Calculations on solute oxygen at the asymmetric (10 -6 -4 1)/(8 -6 -2 -9) interface between two hcp ruthenium grains misoriented by 70° (lowest arrangement found, 1.99 solute atoms per nm²) with r²SCAN (remark: not checked against measurements; the solute changed the boundary's structure) yield a segregation energy from its most stable site in bulk Ru (negative if bound) (mean per solute atom) of -2.72 eV.